Computed values

- MnCu2Ga in F-43m: PBEsol energy relative to the Fm-3m structure 9.33 meV/atom, Poisson's ratio (Hill average) 0.386